| formula | case | theory | Cu-O bond length in the transition state (breaking bond) [Å] | length of the forming O-H bond in the transition state [Å] | magnitude of the imaginary vibrational wavenumber at the saddle point, slab kept rigid [cm^-1] | net Bader charge of the adsorbate at the transition state [e] | zero-point vibrational energy correction to the forward reaction barrier [eV] |
|---|---|---|---|---|---|---|---|
| reaction Cu(hfac)2* + H* → Cu(hfac)* + Hhfac* on Al/Cu-terminated η2-CuAl(001) (axes b < c < a) | Hhfac: hexafluoroacetylacetone (enol), hfac: hexafluoroacetylacetonate | rev-vdW-DF2 | 2.46 | 1.26 | 1355 | -2.92 | -0.08 |